{"formula": "TlIF", "sg": "C2/m", "xc": "rev-vdW-DF2", "exfoliation energy normalised by in-plane area [meV/Å^2]": 15.9}
{"formula": "gallium selenide (GaSe)", "sg": "P-3m1", "xc": "r2SCAN+D4", "exfoliation energy normalised by in-plane area [meV/Å^2]": 14.1}
{"formula": "AlSiSe3", "sg": "P-31m", "xc": "r2SCAN+D4", "exfoliation energy normalised by in-plane area [meV/Å^2]": 14.0}
{"formula": "SnTa2Se4", "sg": "R-3m", "xc": "r2SCAN+rVV10", "exfoliation energy normalised by in-plane area [meV/Å^2]": 26.3}
{"formula": "ReO2I2", "sg": "I4/mmm", "xc": "r2SCAN+rVV10", "exfoliation energy normalised by in-plane area [meV/Å^2]": 20.8}
{"formula": "thallium fluoride-I", "xc": "optB86b-vdW", "exfoliation energy normalised by in-plane area [meV/Å^2]": 19.0}
{"formula": "AlGeTe3", "sg": "R-3", "xc": "r2SCAN+D4", "exfoliation energy normalised by in-plane area [meV/Å^2]": 13.9}
{"formula": "La2GeI2", "sg": "R-3m", "xc": "vdW-DF3-opt2", "exfoliation energy normalised by in-plane area [meV/Å^2]": 13.8}
{"formula": "Pb3SnS3I2", "sg": "P3m1", "xc": "r2SCAN+rVV10", "exfoliation energy normalised by in-plane area [meV/Å^2]": 14.2}
{"formula": "BiCdO2I", "sg": "P21/m", "xc": "r2SCAN+D4", "exfoliation energy normalised by in-plane area [meV/Å^2]": 33.8}
{"formula": "Cu4SI2", "sg": "C2", "xc": "r2SCAN+D4", "exfoliation energy normalised by in-plane area [meV/Å^2]": 13.4}
{"formula": "NbS2Br2", "sg": "C2/m", "xc": "r2SCAN+rVV10", "exfoliation energy normalised by in-plane area [meV/Å^2]": 14.4}
{"formula": "yttrium oxybromide (YOBr)", "sg": "R-3m", "xc": "r2SCAN+rVV10", "exfoliation energy normalised by in-plane area [meV/Å^2]": 13.9}
{"formula": "Pb2NbS2", "sg": "R3m", "xc": "r2SCAN+rVV10", "exfoliation energy normalised by in-plane area [meV/Å^2]": 53.2}
{"formula": "1T-palladium ditelluride", "xc": "r2SCAN+rVV10", "exfoliation energy normalised by in-plane area [meV/Å^2]": 39.0}
{"formula": "TiGePo", "sg": "P4/nmm", "xc": "r2SCAN+rVV10", "exfoliation energy normalised by in-plane area [meV/Å^2]": 26.5}